First-principles data

At the B3LYP-D4/C-PCM level, Si–N bond cleavage by aqueous NH2O⁻ in the silicon nitride cluster model Si(NHSiH3)2(OH)-NHSiH3 (plus 3 explicit H2O, etchant conc. 1 M, proceeding associatively) (remark: this method missed its lab check; ωB97M-V's Si-N barriers are far below those from measured etch rates) shows a free-energy increase ΔG at 25 °C between the two states identified by ωB97M-V as setting the barrier of 68.0 kJ/mol.
According to B3LYP-D4/C-PCM, aqueous-phase Si–O bond scission by HF + H3O⁺ in the SiO2 model cluster Si(OH)3-OSiH3 (associative reaction path, 1 M etchant as a preformed complex, 3 added explicit waters) (remark: this method missed its lab check) has a free-energy increase ΔG at 25 °C between the two states identified by ωB97M-V as setting the barrier of 68.6 kJ/mol.
According to B3LYP-D4/C-PCM, the aqueous oxidation of the Si-Si bond of Si(SiH3)F2-SiH3 (a cluster model of silicon) by peracetic acid with HF (microsolvated by 3 additional waters, 1 M etchant with its components preassociated, oxidation via a stepwise route) (remark: this method missed its lab check) has a free-energy increase ΔG at 25 °C between the two states identified by ωB97M-V as setting the barrier of 47.4 kJ/mol.
At the B3LYP-D4/C-PCM level, the aqueous oxidation of the Si-Si bond of SiH2(OH)-SiH2PH2 (a cluster model of phosphorus-doped silicon) by HO2⁻ (3 further explicit waters, etchant at 1 mol/L, multistep oxidation) (remark: this method missed its lab check) shows a free-energy increase ΔG at 25 °C between the two states identified by ωB97M-V as setting the barrier of 43.3 kJ/mol.